Calculated properties

With PBEsol, we obtain for Cr at the Al position in NiAs-type aluminum phosphide (1/18 substitution) a substitution energy of 0.33 eV.
With SCAN, we obtain for Pb at the Ag position in tetragonal AgHg₂AlS₄ in I4̄2m, tetragonal (1/5 substitution) (remark: doubtful: it includes the strain energy of another functional's geometry) a substitution energy of 0.66 eV.
With r2SCAN+D3(BJ)+SOC, we obtain for In at the Sn position in tetragonal AgCuHgSnS₄ in I4̄, tetragonal (1/4 substitution) (remark: doubtful: it includes the strain energy of another functional's geometry) a substitution energy of -0.30 eV.
With r2SCAN+rVV10, we obtain for Na at the Sr position (site 3 of 3) in δ-strontium metasilicate (1/6 substitution) a substitution energy of 5.49 eV.
Calculations on S at the N position (next to 1 Hf, 3 Nb and 2 Zr) in triclinic HfZrNb₂N₄ in P1̄, triclinic (1/16 substitution) with HSE06 yield a substitution energy of 2.03 eV.
With HSE06, we obtain for O at the N position in orthorhombic Al₃NP₂ in Imm2, orthorhombic (1/9 substitution) (remark: doubtful: it includes the strain energy of another functional's geometry) a substitution energy of -1.68 eV.
With SevenNet-l3i5 (machine-learned potential), we obtain for Cd at the Al position in trigonal Co₂Al₂Si in P3̄m1, trigonal (1/12 substitution) a substitution energy of 1.44 eV.
With r2SCAN+rVV10+SOC, we obtain for Ag at the In position (11-fold site) in hexagonal BaAu₄In₆ in P6̄m2, hexagonal (1/18 substitution) (remark: doubtful: it includes the strain energy of another functional's geometry) a substitution energy of 0.22 eV.
Calculations on Ni substituting for V in B2 VRu in Pm-3m (1 in 16) with SevenNet-0 (machine-learned potential) yield a substitution energy of 0.24 eV.
With PET-OMAD-S (machine-learned potential), we obtain for Hg at the In position in fluorite-type AuIn₂ (1/16 substitution) a substitution energy of 0.33 eV.
With PET-MAD-S 1.6 (machine-learned potential), we obtain for Mg at the Ag position (10-fold site) in triclinic LaAg₉Zn₃ in P1̄, triclinic (1/18 substitution) a substitution energy of -0.34 eV.
With PBEsol, we obtain for Ge substituting for In (site 2 of 2) in La9In3O2 in P-3m1 (1 in 6) a substitution energy of -0.09 eV.
Calculations on Pt at the Ir position in cubic V₂MoIr in Fm3̄m, cubic (1/8 substitution) with PBEsol yield a substitution energy of 0.32 eV.
Calculations on S at the As position in rhombohedral Fr₃Cu₃As₂ in R3̄m, rhombohedral (1/8 substitution) with LDA (remark: doubtful: it includes the strain energy of another functional's geometry) yield a substitution energy of -0.81 eV.
Calculations on Ga substituting for Zn in Zn2HfO4 in C2/m (1 in 10) with r²SCAN yield a substitution energy of 1.22 eV.
With SevenNet-0+D3(BJ) (machine-learned potential), we obtain for Te at the Se position (6-fold site) in monoclinic Bi₈Se₃ in C2/m, monoclinic (1/9 substitution) (remark: doubtful) a substitution energy of 0.35 eV.
With PBEsol, we obtain for Cu at the Sn position in lanthanum stannate pyrochlore (1/8 substitution) a substitution energy of 5.88 eV.
Calculations on Pb at the Rh position in L12 TaRh₃ in Pm3̄m, cubic (1/24 substitution) with PET-OMat-S (machine-learned potential) yield a substitution energy of 2.08 eV.
With HSE06+D3(BJ), we obtain for Cl at the Se position (site 2 of 2) in monoclinic InGa₅Se₂S₄ in Cm, monoclinic (1/6 substitution) (remark: doubtful: it includes the strain energy of another functional's geometry) a substitution energy of 1.43 eV.
With PBEsol, we obtain for Ge at the In position (next to 4 P) in orthorhombic In₄NP₃ in Amm2, orthorhombic (1/16 substitution) a substitution energy of -0.49 eV.
Calculations on Al substituting for Cu in CuO in I4/m (1 in 16) with r²SCAN yield a substitution energy of -5.22 eV.
Calculations on Sb at the Se position (site 3 of 4) in 4H(a)-tantalum diselenide (1/24 substitution) with HSE06+D3(BJ) (remark: doubtful: it includes the strain energy of another functional's geometry) yield a substitution energy of 2.18 eV.
Calculations on P at the In position in chalcopyrite silver indium selenide in I4̄2d, tetragonal (1/10 substitution) with PBEsol yield a substitution energy of 2.45 eV.
With r2SCAN+D3(BJ), we obtain for P at the O position in rhombohedral CsRbSn₂O₃ in R3̄m, rhombohedral (1/12 substitution) (remark: doubtful: it includes the strain energy of another functional's geometry) a substitution energy of 5.05 eV.
With MS-PBEl, we obtain for I substituting for Te (site 1 of 2) in In4BiTe3 in I4/mmm (1 in 12) (remark: doubtful: it includes the strain energy of another functional's geometry) a substitution energy of 0.25 eV.
Calculations on Mg at the Mn position in cubic MnFeAs in F4̄3m, cubic (1/8 substitution) with PBEsol (remark: doubtful) yield a substitution energy of -0.11 eV.
With MACE-MPA-0 (machine-learned potential), we obtain for Fe substituting for Si in B20 CoSi in P213 (1 in 16) a substitution energy of 1.40 eV.
With MACE-MPA-0 (machine-learned potential), we obtain for Ba at the La position (next to 10 Mg and 3 Pd) in orthorhombic Mg₄La₂PtPd in Amm2, orthorhombic (1/6 substitution) a substitution energy of 0.69 eV.
Calculations on Bi substituting for P in TaP in I41md (1 in 18) with rMS-RPBEl (remark: doubtful: it includes the strain energy of another functional's geometry) yield a substitution energy of 4.24 eV.
With PET-OMAD-S (machine-learned potential), we obtain for P at the Ge position in orthorhombic ordered Si₀.₅Ge₀.₅ in Pnnm, orthorhombic (1/16 substitution) a substitution energy of 0.20 eV.
With r²SCAN, we obtain for Ni at the Ir position in tetragonal IrCoPt in I4mm, tetragonal (1/18 substitution) a substitution energy of -0.19 eV.
Calculations on S at the Si position in beta-magnesium silicide (1/16 substitution) with r²SCAN (remark: doubtful) yield a substitution energy of -0.99 eV.